First-principles data

c-[C(C(CH)(CH2))CCHC(CH2)CHCH]* + O* → c-[C(C(C)(CH2))CCHC(CH2)CHCH]* + OH* on Ru(10-15) / rev-vdW-DF2 (remark: this method missed its lab check) / activation barrier from the separately adsorbed reactants: 1.56 eV